At the PBEsol ΔSCF on r²SCAN+rVV10 geometries level, a surface Mo atom (bonded to 10 Mo, and to 2 F of the adsorbate; 0.1 Å above the adsorbate-free surface's top heavy atom) beside reacted ClF3 (split into Cl (on Mo) and 3 × F (on Mo)) on bare Mo(110) (coverage 0.89 per nm²) (remark: its lab check passed, but had no case like this; other products may be lower) shows a core-level Mo 3d5/2 binding energy (from the Fermi level, calibrated to one measured line) of 227.92 eV and a core-level Mo 3d5/2 binding-energy shift (relative to the substrate's own line) of 0.03 eV.